Crystal & Method & Shortest O–Ir bond length between adsorbate and surface [Å] & Adsorbate O–O bond length [Å] \\
\hline
O$_2$/Ir(100) & rev-vdW-DF2 & 1.95 & 1.40 \\